Crystal	Symmetry	Case	Functional	avg. NN distance rNN [Å]	Shortest Zr–neighbor distance in the first coordination shell [Å]	Longest Zr–X distance (X = first-shell neighbor) [Å]
ordered ZrGe0.75Sn0.25	P3m1	(0001) in-plane biaxial strain of +2.4%, no out-of-plane cell relaxation	PBEsol	2.723	2.739	3.654